Computed values

reaction Ru(Cp)* + O* → Ru(cyclo[CCHCHCHCH])* + OH* on Ru(0001) / RPBE//rev-vdW-DF2 (remark: this method puts whole depositions too far uphill) / energy change of the surface reaction, each species adsorbed on its own 1.23 eV
Mo(110) bearing 3.6 terrace Cl per nm², etch step *MoOCl2 + *Cl → MoOCl3(g) (the Mo is an adatom, and takes Cl from the terrace), 1.12 nm² cell / RPBE//r2SCAN+rVV10 (remark: not checked against measurements; a structure isn't fully relaxed; the open-shell product is less sure) / product desorption energy from the most stable adsorption geometry found 3.03 eV
OH-terminated amorphous SiO<sub>2</sub> (4.1 OH nm⁻²), C atom (in C7H11NZr; bonded to H, 2 C and Zr; one of 5 alike) of the adsorbed product of the step O-H* + O-Zr(C5H5)(NMe2)2* → (O)2Zr(C5H5)(NMe2)* + HNMe2 (earlier: ZrCp(NMe2)3 binds at O-H and loses NMe2 as HNMe2), coverage 0.69 per nm² / r2SCAN ΔSCF on r2SCAN+rVV10 geometries (remark: its lab check passed, but had no case like this; one small patch, and a learned potential made the glass; the surface is metastable, as it has a lower form; the product may have lower forms) / binding energy E<sub>b</sub> of the carbon 1s level with respect to the vacuum level of the surface without adsorbates (calibrated to one measured line) 290.65 eV
TiBr<sub>4</sub> adsorbed on the Si-terminated (111) face of C54-type TiSi<sub>2</sub> after preadsorption of 10.3 Cl atoms per nm², 1.36 nm² cell / rev-vdW-DF2 (remark: this method missed its lab check on clean surfaces; the surface itself rearranges; the layer rearranges into a lower form than its reference; it may split as it lands; the layer has a lower arrangement that the search missed; may include a further rebuilding of the surface) / adsorption energy, with more negative values meaning stronger binding -0.40 eV